Calculated properties

Within rVV10, C₅H₁₀N₂O₅ [C2/c] is found to have a calculated lowest direct band-gap energy E_dir of 4.635 eV.
Within DFT (PBEsol), Al₃As₂Ga₃P₄ [P3m1] is found to have a C13 of 40.09 GPa, a C33 of 161.5 GPa, a C44 of 40.64 GPa, a VRH Poisson's ratio of 0.257, an empirical-model Hv of 7.006 GPa and a polycrystalline longitudinal sound velocity of 6.196 km/s.
NiTe₂ [Cmcm] was studied in PBEsol+DMFT, where its largest persistent d-electron local moment in the paramagnet equals 0.104 μB, its largest equal-time local magnetic moment of any d shell equals 1.011 μB and its effective mass enhancement equals 1.195.
Within DFT (PBEsol), GaIn₃P₂Sb₂ [Cm] is found to have a formation energy from the elements of -0.11 eV atom⁻¹.
Within HSE06 hybrid DFT, As₂Ga₃In₂P₃ [Imm2] is found to have a calculated energy gap of 1.45 eV.
Ni₂ScZn [P4/mmm] was studied in HSE06 hybrid DFT, where its formation energy from the elements equals -0.41 eV atom⁻¹.
Within DFT (PBEsol), Cd4ZnO5 [I4] is found to have a density of states within about 0.2 eV of the Fermi energy of 0.207 states/eV per atom.
CMn₂Si₂Zr₂ [I4/mmm] was studied in DFT (PBEsol) (remark: without LO-TO splitting), where its highest optical phonon frequency at Γ equals 680 1/cm.
MgSr₂Te₃ [P3̄m1] was studied in r2SCAN meta-GGA, where its compression modulus equals 39 GPa.
Within r2SCAN meta-GGA, Hg₂Mg₄S₅Se [P3m1] is found to have a conduction-band effective mass of 0.16 m_e.
AgBiCuO₃ [Pc] was studied in SevenNet-0+D3(BJ) (machine-learned potential), where its VRH shear modulus G equals 16.56 GPa, its E_Hill equals 46.51 GPa, its VRH Poisson's ratio equals 0.405, its polycrystalline longitudinal sound velocity equals 3.554 km/s, its polycrystalline transverse sound velocity equals 1.421 km/s and its Θ_D (elastic) equals 196.7 K.
CaCu₂SiTe₄ [I4̄2m] was studied in HSE06 hybrid DFT, where its calculated energy gap equals 1.70 eV.
Within r²SCAN+D3(BJ), Pt₂S₂SeTe [P2₁/m] is found to have a lattice constant b of 3.709 Å, a c-axis length of 12.83 Å, a calculated density of 8.620 g/cm³, a mean nearest-neighbour distance of 2.456 Å, a lattice angle β of the conventional cell of 91.06 degrees and a shortest bond length from Te to its first coordination sphere of 2.622 Å.
Within DD-r²SCANH, C₁₄H₁₀N₄O₄ [P1̄] is found to have a calculated lowest direct band-gap energy E_dir of 6.576 eV.
BrCdClFK [Cm] was studied in r2SCAN meta-GGA, where its formation energy from the elements equals -1.98 eV atom⁻¹.
Within SevenNet-0 (machine-learned potential), GaLaSn [P6/mmm] is found to have a lowest optical phonon frequency at Γ (imaginary shown as negative) of -76.43 1/cm.
Within HSE06 hybrid DFT, CuS₃Ti [P2₁/m] (remark: doubtful: it includes the strain energy of another functional's geometry) is found to have a formation energy from the elements of -0.72 eV atom⁻¹.
Within rev-vdW-DF2, AlGa₇Se₇Te [P3m1] (-0.5% uniaxial strain parallel to [11̄00]) is found to have a calculated lowest direct band-gap energy E_dir of 0.464 eV.
Within DFT-LDA, AlCo₂CuGaTi [Pmm2] (Pmm2 ordered phase, 0% dissimilar pairs) (remark: doubtful: it includes the strain energy of another functional's geometry) is found to have a formation energy from the elements of -0.41 eV atom⁻¹.
GaIn₃S₂Te₂ [F222] (under 4.5 GPa) was studied in WC (remark: doubtful: the k-mesh, or the interpolation on it, may be too coarse), where its atomic volume equals 23.9 Å³ per atom.
Within r2SCAN meta-GGA, Si2GeC3 [Cm] (+1.6% biaxial strain in the (100) plane) is found to have a longest Ge bond length in the first coordination shell of 1.990 Å and an out-of-plane strain ε_⊥ for the (100) orientation of -0.286 %.
Within rVV10, C₃₄H₂₀F₄O₂ [P1̄] (remark: doubtful) is found to have a conduction-band effective mass of 2.82 m_e.
C6H6N2O2 [Pna21] (at 2 GPa) was studied in HSE06+D3, where its lowest optical phonon frequency at Γ (imaginary shown as negative) equals 38.21 1/cm.
Sr2NiAg [P63/mmc] was studied in DFT (PBEsol), where its C33 equals 29.31 GPa, its C44 equals 5.82 GPa, its VRH Poisson's ratio equals 0.329, its polycrystalline longitudinal sound velocity equals 2.907 km/s, its polycrystalline transverse sound velocity equals 1.467 km/s and its Θ_D (elastic) equals 154.9 K.